[PET-OMat-S (machine-learned potential)] AlCu in #123 (remark: doubtful: the cell and its end members may not have kept one structure): enthalpy of mixing ΔH_mix with respect to pure Fm-3m copper and Fm-3m aluminum = -169.3 meV per atom
[PBE+D3(BJ)] HfNbS4 in #10, free-standing 2D crystal, number of layers: 4: work function Φ = 5.38 eV
[DFT-PBEsol] K4BrCl3 in Im-3m: low-frequency dielectric constant = 8.7
[DFT-PBEsol] NaNbO3 in R3c, (11-20) surface, 11.0 Å film: IP = 6.51 eV
[optB88-vdW] ThCr2Si2-type As2BaPd2, palladium-site platinum (Pt_Pd), 1 out of 10 (remark: doubtful: it includes the strain energy of another functional's geometry): energy of substitution = 0.10 eV
[DFT-PBE] N2OSi2(010) in #36, d_slab = 8.3 Å: average nearest-neighbor distance ⟨dNN⟩ = 1.654 Å, geometric slab thickness excluding atomic radii = 6.996 Å, shortest interatomic contact = 1.612 Å
[SevenNet-0 (machine-learned potential)] monoclinic AlGaO3(100), d_slab = 11.8 Å: surface energy = 0.43 J m-2
[DFT-PBE] Pt2Si3(0001) in #194, d_slab = 18.2 Å: average nearest-neighbor distance ⟨dNN⟩ = 2.458 Å, geometric slab thickness excluding atomic radii = 16.14 Å, shortest interatomic contact = 2.366 Å
[RPBE] CoIr2(0001) in #164, d_slab = 12.7 Å (remark: doubtful: it includes the strain energy of another functional's geometry): surface energy = 1.58 J m-2
[DFT-PBE] Pb3Se2SnTe2, free-standing 2D crystal: highest Γ-point phonon frequency of the simulation cell = 170.4 cm⁻¹
[WC] CHfN2Ti2(10-10) in #164, d_slab = 10.6 Å: work function Φ = 3.65 eV
[DFT-PBEsol] CN2Ti3(001) in #71, d_slab = 4.5 Å: work function Φ = 3.21 eV
[PET-MAD-S 1.6 (machine-learned potential)] Ag3ClF2 in #139: formation enthalpy = -0.97 eV per atom
[vdW-DF-cx] GeSi6Sn in #111, neutral silicon antisite on the germanium site (Si_Ge), 32-site supercell, all Δμ = 0 relative to the elemental phases (remark: doubtful: it includes the strain energy of another functional's geometry): E_form = -0.07 eV
[DFT-PBE] O5Ta2 in #65, oxygen-site chlorine (Cl_O) (site 3 of 3), (001)-oriented, in-plane biaxial strain of +1.5%, 1 of 20 sites doped (remark: doubtful): total magnetization of the cell = 0.441 μB, maximum atom-resolved spin moment = 0.037 μB
[MACE-MPA-0 (machine-learned potential)] spinel O4Sc2Zn: formation enthalpy = -3.06 eV per atom
[DFT-PBEsol] NbSbTe4 in #31, free-standing 2D crystal, number of layers: 2: work function Φ = 4.43 eV
[SevenNet-0 (machine-learned potential)] RuCuAl4 in R-3m, Cd substituting for Al (4-fold site), 1 in 16: energy of substitution = 0.74 eV
[DFT-r2SCAN] GeSi(001) in #15, H-terminated 11.1 Å slab: calculated bandgap = 1.35 eV; vs experiment: Si0.5Ge0.5 (alloy, amorphous): optical gap = 1.45 eV (film, hydrogenated a-Si,Ge:H, about 50 at.% Ge, glow discharge, Tauc plot)
[DFT-PBEsol] GeSi3 in #10: calculated bandgap = 0.25 eV
[DFT-r2SCAN] Mo2CuNiAl8 in P4/mmm: average DOS within approximately ±0.4 eV of the Fermi level = 0.179 states/eV per atom, highest Γ-point phonon frequency of the simulation cell = 426.7 cm⁻¹, energy relative to the composition-weighted average of MoCuAl4 and MoNiAl4 in their I4/mmm forms = -16.05 meV per atom
[AM05] MnRbTe2 in #119: net magnetization = 1.00 Bohr magnetons per atom
[DFT-PBE] Al4P2AsSb in R3m, (11-20) surface, 10.1 Å film: calculated minimum direct band gap = 0.843 eV
[rSCAN] ISSb in #62, neutral antimony antisite on the iodine site (Sb_I), 24-site supercell, all Δμ = 0 relative to the elemental phases (remark: doubtful: it includes the strain energy of another functional's geometry): E_form = 2.47 eV
[HSE06+D3(BJ)] Al2In3N6Sc in #157, indium-site mercury (Hg_In), 1 out of 9: calculated maximum gap around the Fermi energy = 1.236 eV, calculated HOMO-LUMO gap = 0.217 eV, total magnetization of the cell = 1 μB, maximum atom-resolved spin moment = 0.278 μB
[PET-MAD-S 1.6 (machine-learned potential)] GeN8Si3Zr2 in #160: B0 = 221 GPa
[DFT (LDA)] HfSe2, sheet: conduction band minimum below the vacuum level = 5.88 eV
[DFT-PBE] InAlGa2P4 in Cm, (010) surface, 9.9 Å film: average nearest-neighbor distance ⟨dNN⟩ = 2.382 Å, geometric slab thickness excluding atomic radii = 8.562 Å, shortest interatomic contact = 2.317 Å
[DFT-PBEsol] La2OS2 in #62: unit cell dimension a = 15.60 Å, lattice constant b = 4.051 Å, c-axis lattice parameter = 7.036 Å, theoretical density = 5.348 g/cm³, average nearest-neighbor distance ⟨dNN⟩ = 2.552 Å, average bond length from S to its 3 closest atoms = 2.881 Å
[vdW-DF] HfZrSn2O8 in P222: electron band mass = 0.47 m0
[WC] Lu3O7Ta in #20 (remark: doubtful: it includes the strain energy of another functional's geometry): formation enthalpy = -3.61 eV per atom
[BLYP] defect chalcopyrite CdGa2Se4 in #82, neutral vacant cadmium site (Va_Cd), 35-atom host supercell (remark: doubtful: the moment doesn't fit the electron count, so bands are partly filled on this k-mesh): total magnetization of the cell = 1.23 μB, maximum atom-resolved spin moment = 0.144 μB